Simulation summary

Within r²SCAN, antisite zirconium on the aluminum sublattice (Zr_Al) in ZrAl intermetallic [No. 63] is found to have a relaxation volume in a 96-site supercell of 7.9 Å3.
The antimony-vacancy pair (Sb_Si–V_Si) in 4H-silicon carbide (in the lowest-energy configuration along its migration path) was studied in HSE06 (remark: a rival form or path lies close; not checked against measurements), where its relaxation volume for q = -2, EF at the VBM equals 11.9 Å3 and its relaxation volume ΔV_rel of the -2 charge state, Fermi energy at the conduction band edge equals 11.1 Å3.
Within RPBE, antisite scandium on the aluminum sublattice (Sc_Al) in L12 scandium trialuminide (remark: not checked against measurements) is found to have an Ω_rel of 12.5 Å3, a min. slope of formation energy vs. (001) in-plane biaxial tensile strain across orientational variants of the defect of -105 meV/%, an upper bound over defect orientations of the formation energy change per unit tensile biaxial strain in the (001) plane of -92 meV/%, a strain derivative of the defect formation energy for uniaxial stress along [100] (tensile strain positive), minimum over defect orientations of -49 meV/% and a strain derivative of the defect formation energy for uniaxial stress along [100] (tensile strain positive), maximum over defect orientations of -38 meV/%.
Within RPBE, interstitial H in θ-TaN [P-6m2] (in the lowest form on its migration path) (remark: a doubtful electronic state; not checked against measurements) is found to have an Ω_rel of 2.6 Å3.